| Compound | Symmetry | Functional | Density of states N(E) averaged over approximately EF ± 0.2 eV [states/eV per atom] |
|---|---|---|---|
| ZrTaGa4 | P6/mmm, no. 191 | DFT-LDA | 0.827 |
| Sc4AsS4 | C2/m, no. 12 | DFT-LDA | 0.265 |